Simulation summary

| crystal | symmetry | system | functional | remark | result |
|---|---|---|---|---|---|
| W₂Ni₂Si₃Ge | P4mm, #99 | - | LDA | - | electronic density of states near the Fermi level (within about 0.2 eV) 0.753 states/eV per atom |
| CoFeCaC₂ | I4̄m2, #119 | - | HSE06 | - | E_form 0.31 eV atom⁻¹ |
| FeInO4 | I41md | - | PBEsol | - | calculated smallest direct gap 0.311 eV |
| Cs2Li4MoO6 | P-3m1 | - | PET-OMat-S (machine-learned potential) | - | atomic volume 13.6 A^3/atom |
| CuCo₂Zr₃ | P4/mmm, #123 | - | r2SCAN | - | a 3.200 Å; c-axis length 9.540 Å; calculated density 7.737 g/cm^3; average nearest-neighbour interatomic distance 2.753 Å; minimum distance from Co to its nearest neighbors 2.737 Å; largest Co–ligand distance in the first coordination shell 3.230 Å |
| MgLa2 | I4/mmm | - | r2SCAN | - | stiffness matrix element C13 22.07 GPa; stiffness matrix element C33 34.00 GPa; stiffness matrix element C44 23.10 GPa; Poisson's ratio from the Hill-averaged bulk and shear moduli 0.255; longitudinal sound velocity vl (polycrystalline) 3.170 km s⁻¹; S-wave velocity of the polycrystalline material 1.817 km s⁻¹ |
| Re₃Ru | P2₁/m, #11 | - | PET-OMat-S (machine-learned potential) | - | bulk modulus B0 322 GPa |
| SnGe₅SeTe₅ | Cm, #8 | -1.5% [001] uniaxial strain | mBJ | - | calculated smallest direct gap 0.674 eV |
| PuAl2 | Fd-3m | - | PBEsol | not the ground state | electronic density of states near the Fermi level (within about 0.2 eV) 1.937 states/eV per atom; spin polarization near EF 76.13 %; modulus of rigidity (Hill average) 34.99 GPa; Young's modulus E in the Hill approximation 91.67 GPa; stiffness matrix element C11 150.5 GPa; stiffness matrix element C12 45.20 GPa |
| BiPt₃Sb₂ | Cmcm, #63 | - | PBEsol | - | atomic volume 21.2 A^3/atom |
| Sc4S2SeTe3 | Imm2 | - | r2SCAN | - | calculated E_gap 0.00 eV |
| CuSr₈N₄ | R3̄m, #166 | - | N12 | - | electronic density of states near the Fermi level (within about 0.4 eV) 0.288 states/eV per atom |
| ZrSiC₂ | P4̄m2, #115 | - | PET-MAD-S 1.6 (machine-learned potential) | - | modulus of rigidity (Hill average) 59.11 GPa; Young's modulus E in the Hill approximation 158.9 GPa; stiffness matrix element C11 297.0 GPa; stiffness matrix element C12 63.51 GPa; stiffness matrix element C13 140.9 GPa; stiffness matrix element C33 250.7 GPa |
| NiAl3 | Pmmm | -1.6% biaxial strain in the (001) plane | r2SCAN | doubtful | energy relative to the unstrained structure 1.205 meV/atom |
| AuAgK₂Te₂ | C2/m, #12 | - | r2SCAN+D3(BJ) | - | direction-averaged hole mass mh (harmonic mean) 0.631 m0 |
| CoFe₂Cu₃ | Pm, #6 | 4 GPa | PBEsol | - | electronic density of states near the Fermi level (within about 0.2 eV) 0.833 states/eV per atom; spin polarization near EF -51.04 %; largest atomic spin magnetic moment 2.363 μB |